ZrPdSb in Pnma, (210)-oriented surface
functional: r2SCAN
electron work function: 4.16 eV

LaIn<sub>3</sub> in Pm-3m, (111)-oriented surface
functional: r2SCAN
electron work function: 3.62 eV

MoGaGe in P3<sub>2</sub>12, (0001)-oriented surface
functional: r2SCAN
electron work function: 4.17 eV

CoZn<sub>3</sub> in I4/mmm, (112)-oriented surface
functional: r2SCAN
electron work function: 4.59 eV